DFT results

Q: What does ωB97M-V//ωB97X-D3(BJ) give for the gas-phase ion-pair formation e⁻ + SrCp2 → SrCp⁺ + Cp⁻ + e⁻ (remark: not checked against measurements)?
A: The thermochemical threshold at 0 K is 6.90 eV.

Task: estimate the PBE0-D3(BJ)//ωB97X-D3(BJ) result for dissociative electron capture by gaseous RuO₂F to give RuOF + O⁻ (remark: not checked against measurements; a ground state's spin is unsure).
Answer: thermochemical threshold at 0 K 3.24 eV

Q: What does PBE0-D3(BJ)//ωB97X-D3(BJ) give for the gas-phase dissociative ionization e⁻ + SiH3CH2SiH2Me → SiH3CHSiH2CH3⁺ (rearranged) + H + 2 e⁻ (parent molecule: 1,3-disilabutane) (remark: not checked against measurements)?
A: The thermochemical threshold at 0 K is 9.96 eV.

Task: estimate the r²SCAN-D4//ωB97X-D3(BJ) result for dissociative electron capture by gaseous Zr(O)H₂ to give ZrH₂ + O⁻ (remark: not checked against measurements).
Answer: thermochemical threshold at 0 K 6.36 eV

Task: estimate the r²SCAN-D4//ωB97X-D3(BJ) result for the reaction CF₃CHF(g) + e⁻ → C₂HF₃⁺(g) + F(g) + 2e⁻ (parent molecule: 1,2,2,2-tetrafluoroethyl radical) (remark: not checked against measurements).
Answer: thermochemical threshold at 0 K 12.75 eV

Q: What does r²SCAN-D4//ωB97X-D3(BJ) give for the gas-phase dissociative ionization e⁻ + MoCl(PMe3)2 → Mo(PMe3)2 + Cl⁺ + 2 e⁻ (remark: not checked against measurements)?
A: The thermochemical threshold at 0 K is 18.26 eV.

Q: What does PBE0-D3(BJ)//ωB97X-D3(BJ) give for the CH₃CHCl⁻ + H dissociation channel of electron attachment to an isolated C₂H₅Cl molecule (parent molecule: chloroethane) (remark: not checked against measurements)?
A: The thermochemical threshold at 0 K is 3.61 eV.

Q: What does ωB97M-V//ωB97X-D3(BJ) give for the NH⁻ + O dissociation channel of electron attachment to an isolated HNO molecule (remark: not checked against measurements)?
A: The thermochemical threshold at 0 K is 4.78 eV.

Task: estimate the r²SCAN-D4//ωB97X-D3(BJ) result for the gas-phase ion-pair formation e⁻ + SbH2F → SbHF⁺ + H⁻ + e⁻ (remark: not checked against measurements).
Answer: thermochemical threshold at 0 K 10.80 eV

Task: estimate the CCSD(T)//ωB97X-D3(BJ) result for the gas-phase dissociative electron attachment e⁻ + La(SiH3)Cl2 → La(SiH3)Cl + Cl⁻ (remark: not checked against measurements).
Answer: thermochemical threshold at 0 K 1.76 eV

Task: estimate the B2GP-PLYP-D3(BJ)//ωB97X-D3(BJ) result for the gas-phase dissociative electron attachment e⁻ + Zn(OH)(iPr-amd) → Zn(OH)⁻ + iPr-amd (iPr-amd: N,N'-diisopropylacetamidinato) (remark: not checked against measurements).
Answer: thermochemical threshold at 0 K 2.36 eV

Task: estimate the r²SCAN-D4//ωB97X-D3(BJ) result for dissociative electron capture by gaseous MoBr₂ to give MoBr + Br⁻ (remark: not checked against measurements).
Answer: thermochemical threshold at 0 K 0.04 eV